Simulation summary

L12 TaRh₃ by WC => density of states within about 0.2 eV of the Fermi level 0.529 states/eV per atom, mean Fermi velocity 5.306 10⁵ m/s
CuAl2-type Ta₂Ni (I4/mcm), ε_biax = +2% in the (100) plane, all other strains zero by r2SCAN+SOC => density of states within about 0.2 eV of the Fermi level 0.881 states/eV per atom, energy relative to the unstrained cell 19.06 meV/atom, mean in-plane stress, positive in tension 9.540 GPa